Calculated properties

* RaBa₃N₂F₂ [No. 8]: r²SCAN volume 23.5 Å³/atom
* C₂₀H₄B₂F₁₀(11̄0) surface [No. 2]: r²SCAN+rVV10 surface energy 0.18 J m⁻²